In2GaSbAs2 (space group #156), Al replacing Ga (AlGa), 1 in 4 / GGA-PBE / energy of substitution -0.1 eV
α-MoSi2 (space group I4/mmm), (001) surface, 3.9 Å film / LDA / surface energy per unit area 2.6 J/m^2
Zr2GeSiO8 (space group #35), neutral Zr vacancy (VZr) (site 2 of 2), 24-atom cell, from the pure elements / r²SCAN (remark: doubtful: it includes the strain energy of another functional's geometry) / energy of formation 16.1 eV
rock salt calcium telluride, (110) surface, 11.1 Å film / PET-OMat-S (machine-learned potential) / surface energy per unit area 0.6 J/m^2
WMo (space group #12), (100) surface, 13.3 Å film / GGA-PBEsol / surface energy per unit area 3.3 J/m^2
In3GaO6 (space group #146), N replacing O (NO) (site 2 of 2), 1 in 24 / r²SCAN (remark: doubtful: it includes the strain energy of another functional's geometry) / energy of substitution 5.0 eV
indium monoselenide (space group #160) / HSE06@PBE / computed band-gap energy 0.9 eV; vs experimental value: band gap 1.25 eV (γ, single crystal, 298 K, PL peak energy, exfoliated multilayer flake about 20 nm thick, photoluminescence)
fluorite-type cobalt disilicide, As replacing Si (AsSi), 1 in 16 / GGA-PBEsol (remark: doubtful: it includes the strain energy of another functional's geometry) / energy of substitution 0.8 eV
Cd3Se2Te (space group #156) / r²SCAN / unit cell dimension a 4.441 angstrom / unit-cell edge length c 10.87 angstrom
Janus SnSSe, atomically thin sheet, 4 layers / LDA (remark: doubtful) / electron affinity 6.5 eV
CdGeSe3 (space group R3m), sheet, 3 layers / GGA-PBE (remark: doubtful) / work function φ 6.2 eV
zinc germanium nitride (space group #160), (11-20) surface, 9.7 Å film / GGA-PBEsol / electron affinity 5.1 eV